DFT results

With DFT-LDA, we obtain for Zn3Al2S5Se (space group R3) (remark: doubtful: it includes the strain energy of another functional's geometry) a formation energy of -0.96 eV per atom.

With DFT (PBEsol), we obtain for Sc4Sb2PSe (space group P4/mmm) a formation energy of -1.25 eV per atom.

With HSE06 hybrid DFT, we obtain for Mo3C2 (molybdenum carbide) (space group P4/mbm) (remark: doubtful: it includes the strain energy of another functional's geometry) a formation energy of 0.29 eV per atom. In experiments on Mo3C2 (phase not stated), the formation enthalpy is -64 kJ/mol.

Calculations on B19 WIr (space group Pmma) with RPA@r2SCAN (remark: doubtful: it includes the strain energy of another functional's geometry) yield a formation energy of -0.33 eV per atom.

Calculations on NiTa2Ge2 (nickel tantalum germanide) (space group C2/m) with DFT (PBEsol) yield a formation energy of -0.38 eV per atom.

Calculations on CuCdAlTe3 (copper cadmium aluminum telluride) (space group Cm) with DFT (PBEsol) yield a formation energy of -0.31 eV per atom.

Calculations on Ti5NbAl2C4 (titanium niobium aluminum carbide) (space group P3m1) with DFT (PBEsol) yield a formation energy of -0.81 eV per atom.

Calculations on intermetallic BaAgNiAl5 (space group Imm2) with DFT-LDA (remark: doubtful: it includes the strain energy of another functional's geometry) yield a formation energy of -0.36 eV per atom.

Calculations on SrNi2P2 (strontium nickel phosphide) (space group I4/mmm) with DFT (PBEsol) yield a formation energy of -0.85 eV per atom.

With SevenNet-0 (machine-learned potential), we obtain for SnMoSe4 (tin molybdenum selenide) (space group Cm) (remark: doubtful: it includes the strain energy of another functional's geometry) a formation energy of -0.39 eV per atom.

Calculations on VPtS2Te2 (space group P2/m) with r2SCAN+D3(BJ) yield a formation energy of -0.56 eV per atom.

With r2SCAN meta-GGA, we obtain for Ba2Al2O5 (space group Immm) a formation energy of -2.91 eV per atom.

Calculations on AgCdAsS4 (space group I-4) with r2SCAN meta-GGA yield a formation energy of -0.30 eV per atom.

Calculations on Ba2Mg4Ni2ZnCd (space group P4mm) with AM05 (remark: doubtful: it includes the strain energy of another functional's geometry) yield a formation energy of -0.04 eV per atom.

Calculations on MgZn3Se3Te (space group P3m1) with DFT-LDA (remark: doubtful: it includes the strain energy of another functional's geometry) yield a formation energy of -0.70 eV per atom.

Calculations on TiB12 (titanium boride) (space group Fm-3m) with LAK yield a formation energy of -0.10 eV per atom.

Calculations on intermetallic Sr3Pd (space group P6322) with r2SCAN+rVV10 yield a formation energy of -0.34 eV per atom.

With optB86b-vdW, we obtain for intermetallic LiVIrAl (space group F-43m) a formation energy of -0.59 eV per atom.

Calculations on Mo2ReSnS8 (molybdenum rhenium tin sulfide) (space group Pm) with HSE06+D3(BJ) (remark: doubtful: it includes the strain energy of another functional's geometry) yield a formation energy of -0.57 eV per atom.

With DFT (PBEsol), we obtain for CuAgCdSiSe2Te2 (space group C2) a formation energy of -0.22 eV per atom.

With WC, we obtain for MgTi3C (space group Pm-3m) a formation energy of -0.37 eV per atom.

With PET-OMat-S (machine-learned potential), we obtain for intermetallic Fe3Al2Ga (space group P-3m1) a formation energy of -0.24 eV per atom.

With r2SCAN+D3(BJ), we obtain for Sc2Te2ClBr (space group Cm) a formation energy of -1.71 eV per atom.

Calculations on RuTeCl (space group P1) with rev-vdW-DF2 yield a formation energy of -0.25 eV per atom.

With vdW-DF2, we obtain for Co2PdFe9 (space group P4/mmm) (remark: doubtful: it includes the strain energy of another functional's geometry) a formation energy of 0.09 eV per atom.

Calculations on PbClI (space group Pnma) with DFT-LDA (remark: doubtful: it includes the strain energy of another functional's geometry) yield a formation energy of -1.15 eV per atom.

Calculations on MgGa2Se2S2 (space group C2) with MACE-MPA-0+D3(BJ) (machine-learned potential) yield a formation energy of -0.89 eV per atom.

With optB86b-vdW, we obtain for Nb2Pt (space group P4/nmm) (remark: doubtful: it includes the strain energy of another functional's geometry) a formation energy of -0.38 eV per atom.

Calculations on Li2CdSiS2Se2 (space group Fmm2) with HSE06 hybrid DFT yield a formation energy of -1.01 eV per atom.

Calculations on intermetallic Al5PtPd2 (space group I4/mmm) with optPBE-vdW yield a formation energy of -0.64 eV per atom.

Calculations on Pb3HgSSe3 (space group Pm) with DFT (PBEsol) yield a formation energy of -0.32 eV per atom.

With PET-MAD-S 1.6 (machine-learned potential), we obtain for intermetallic MoWPt4 (space group C2/m) a formation energy of -0.36 eV per atom.